Compound	Space group	System	Method	Remark	Highest zone-center phonon frequency [cm⁻¹]
monoclinic HgLiBr<sub>3</sub>	C2/m	under biaxial strain of +0.5% in the (001) plane	r²SCAN+D3(BJ)	without LO-TO splitting	280